Calculated properties

According to r2SCAN, Ag2HgSiTe4 [I-42m, no. 121] (remark: doubtful: the gap is so narrow that the bands may be inverted) has a conduction-band effective mass of 0.04 m_e.

At the LDA level, Y2In2Se3S3 [Cm] shows a conduction-band effective mass of 0.18 m_e.

At the PBEsol level, Ta2AlScO8 [P2/m, no. 10] (remark: doubtful) shows a conduction-band effective mass of 0.90 m_e.

At the r²SCAN+D3(BJ)-ATM level, Ba2ZnO3 [Pnma] shows a conduction-band effective mass of 0.36 m_e.

According to MS1, Au2ZnMgK2Se4 [C222, no. 21] has a conduction-band effective mass of 0.39 m_e.

According to r2SCAN, SrBa4Te5 [I4/mmm, no. 139] (remark: doubtful) has a conduction-band effective mass of 0.39 m_e.

According to vdW-DF, InGaSSe [P63mc] has a conduction-band effective mass of 0.15 m_e.

At the r²SCAN+rVV10 level, AlGaIn3As2Sb3 [Cm, no. 8] shows a conduction-band effective mass of 0.03 m_e.

At the PBEsol level, CaSr3SO3 [Amm2, no. 38] (remark: doubtful) shows a conduction-band effective mass of 0.47 m_e.

According to PBEsol, Ag2KSbCl6 [R-3, no. 148] has a conduction-band effective mass of 0.88 m_e.

According to BEEF-vdW, strontium carbonate (SrCO3) [Imm2, no. 44] has a conduction-band effective mass of 0.61 m_e.

At the PBEsol+D3 level, Mg5CaP4 [P-3m1, no. 164] shows a conduction-band effective mass of 0.40 m_e.

According to PBEsol, Mg3Cd4Se2Te5 [R3m, no. 160] has a conduction-band effective mass of 0.11 m_e.

At the PBEsol level, ZnScAsO [P4/nmm, no. 129] shows a conduction-band effective mass of 1.83 m_e.

According to TASK, HfScSbO6 [P312, no. 149] has a conduction-band effective mass of 0.92 m_e.

At the PBEsol level, InScS2 [R-3m, no. 166] (remark: doubtful: the gap is so narrow that the bands may be inverted) shows a conduction-band effective mass of 0.95 m_e.